First-principles data

MnZnS2 [P-4m2]; DFT-r2SCAN; directionally averaged hole effective mass (harmonic mean): 1.687 m_e; largest atomic spin magnetic moment: 4.103 μ_B
Sn3SeS5 [R3]; optPBE-vdW; directionally averaged hole effective mass (harmonic mean): 1.085 m_e
K3Ag3Sb2 [R-3m]; rev-vdW-DF2 (remark: doubtful); directionally averaged hole effective mass (harmonic mean): 0.584 m_e
Ga5PAs4 [I-4m2]; PBEsol+D3(BJ); directionally averaged hole effective mass (harmonic mean): 0.119 m_e
Ca3AlO4F [I4/mcm]; AK13 (remark: doubtful); directionally averaged hole effective mass (harmonic mean): 2.154 m_e
SrCaS4 [P2/c]; DFT-PBEsol; directionally averaged hole effective mass (harmonic mean): 0.587 m_e; G_H: 18.67 GPa; modulus of elasticity (Hill average): 49.50 GPa; ν_H: 0.326; longitudinal sound velocity v_l (polycrystalline): 4.921 km s⁻¹
Rb2P5N [Fmmm]; r2SCAN+D3(BJ); directionally averaged hole effective mass (harmonic mean): 0.444 m_e; highest Γ-point phonon frequency of the simulation cell: 1307 cm^-1
CsRb3TlBr5 [P1]; HSE12s (remark: doubtful); directionally averaged hole effective mass (harmonic mean): 1.329 m_e
Ba2WO5 [C2/c]; DFT-PBEsol (remark: doubtful); directionally averaged hole effective mass (harmonic mean): 2.104 m_e
SrMgBeN2 [I4mm]; LAK; directionally averaged hole effective mass (harmonic mean): 0.739 m_e
GaAlB2P4 [Cm]; TASK; directionally averaged hole effective mass (harmonic mean): 0.284 m_e
Cd5STe3Se [P1]; BEEF-vdW; directionally averaged hole effective mass (harmonic mean): 0.164 m_e; enthalpy of mixing ΔH_mix from the I-4 end members Cd5STe4 and Cd5SSe4: 3.984 meV per atom
LaIn2BiTe3S [Pm]; DFT-r2SCAN; directionally averaged hole effective mass (harmonic mean): 0.261 m_e; highest Γ-point phonon frequency of the simulation cell: 223.3 cm^-1
RbK2OCl [P4/mbm]; LDA (VWN); directionally averaged hole effective mass (harmonic mean): 0.992 m_e
CsRb2NaF4 [Imm2]; DFT-PBEsol (remark: doubtful); directionally averaged hole effective mass (harmonic mean): 4.107 m_e
NaBe4As3 [R-3m]; r2SCAN+rVV10; directionally averaged hole effective mass (harmonic mean): 0.335 m_e
HfSeH2 [R3m]; DFT-r2SCAN; directionally averaged hole effective mass (harmonic mean): 0.689 m_e; G_H: 77.26 GPa; modulus of elasticity (Hill average): 189.7 GPa; elastic constant C11: 248.2 GPa; elastic constant C12: 72.46 GPa; elastic constant C13: 40.56 GPa
Y2In3Ga3N8 [P3m1]; DFT-r2SCAN; directionally averaged hole effective mass (harmonic mean): 0.468 m_e
CsHS3 [P21]; DFT-r2SCAN (remark: doubtful); directionally averaged hole effective mass (harmonic mean): 2.880 m_e
Au2CuPS4 [I-4]; SCAN+rVV10; directionally averaged hole effective mass (harmonic mean): 0.688 m_e
Rb4TeHI [I4mm]; rMGGAC (remark: doubtful); directionally averaged hole effective mass (harmonic mean): 1.604 m_e
GaAl2As2Sb [I-4m2]; DFT-PBEsol; directionally averaged hole effective mass (harmonic mean): 0.154 m_e; G_H: 35.62 GPa; modulus of elasticity (Hill average): 90.10 GPa; elastic constant C11: 118.3 GPa; elastic constant C12: 25.30 GPa
KN3 [P4/mmm]; MS0; directionally averaged hole effective mass (harmonic mean): 2.062 m_e
CsKScInCl6 [R3]; SCAN+rVV10 (remark: doubtful); directionally averaged hole effective mass (harmonic mean): 1.106 m_e
Rb2SnZn2Te4 [C2/m]; HSEsol (remark: doubtful); directionally averaged hole effective mass (harmonic mean): 0.647 m_e
BeCd3O4 [I-42m]; DFT (LDA) (remark: doubtful); directionally averaged hole effective mass (harmonic mean): 1.486 m_e
CaBiBO4 [C2/m]; DFT (LDA); directionally averaged hole effective mass (harmonic mean): 1.147 m_e
MgHfSe3 [R-3]; MS-PBEl; directionally averaged hole effective mass (harmonic mean): 0.420 m_e
InScZnO4 [R3m]; DFT-r2SCAN; directionally averaged hole effective mass (harmonic mean): 1.930 m_e
Ni2GeO6 [C2/m]; LDA+U (remark: doubtful); directionally averaged hole effective mass (harmonic mean): 2.056 m_e
MgCd2Zn2O5 [R3m]; DFT-PBEsol (remark: doubtful: the gap is so narrow that the bands may be inverted); directionally averaged hole effective mass (harmonic mean): 0.294 m_e
Hf2TiSnC4 [P3m1]; mBJ; directionally averaged hole effective mass (harmonic mean): 0.491 m_e